First-principles data

Crystal & Space group & Theory & Shear modulus [GPa] & Young's modulus [GPa] \\
\hline
D022 TaNi$_3$ & I4/mmm, tetragonal & DFT (r2SCAN) & 105 & 274 \\
FeRh$_7$ & Fm-3m, cubic & DFT (r2SCAN) & 147 & 373 \\
Cu$_2$PtGa & P4/mmm, tetragonal & DFT (r2SCAN) & 51 & 139 \\
Sc$_{11}$Ta$_3$O$_{24}$ & P1, triclinic & DFT (r2SCAN) & 84 & 219 \\
URu2Pt & P4/mmm & DFT (r2SCAN) & 108 & 283 \\
Nd$_2$InTe & Cmcm, orthorhombic & r²SCAN+rVV10 & 33 & 84 \\
Pt$_7$RuN$_{16}$ & R-3, rhombohedral & DFT (r2SCAN) & 179 & 450 \\
ZrMoCr & Imma & DFT (r2SCAN) & 55 & 147 \\
La$_9$Bi$_5$O$_5$ & P4/n, tetragonal & r²SCAN+rVV10 & 33 & 85 \\
Bi$_3$Cd$_5$O$_{12}$ & R-3, rhombohedral & DFT (r2SCAN) & 35 & 96 \\
HfGeTe$_3$ & Pnma, orthorhombic & DFT (r2SCAN) & 10 & 25 \\
Co$_{10}$AlB$_3$ & Fm-3m, cubic & DFT (r2SCAN) & 82 & 220 \\